r2SCAN+rVV10 gives Tl₂AgScCl₆ (I4/m, #87) a calculated band gap Eg of 3.3 eV.
r2SCAN meta-GGA predicts that YSc₄Ir₅ (P4/mmm, #123) has a calculated band gap Eg of 0.0 eV.
HSE06 hybrid DFT predicts that BiSbTe₃ (P2₁/m, #11) has a calculated band gap Eg of 0.8 eV.
HSE06 hybrid DFT predicts that Rb₂GeO₂Se (C2/m, #12) has a calculated band gap Eg of 3.7 eV.
r2SCAN meta-GGA predicts that CaMn₄Ge₆ (I-42m, #121) has a calculated band gap Eg of 0.0 eV.
r2SCAN meta-GGA gives Zr₄Ir₇Si₆ (Im-3m, #229) a calculated band gap Eg of 0.0 eV.
r2SCAN+rVV10 predicts that Sr₆As₂PS (P2₁/c, #14) has a calculated band gap Eg of 0.0 eV.
r2SCAN+rVV10 predicts that K₂HgS₂ (Pbcm, #57) has a calculated band gap Eg of 2.5 eV.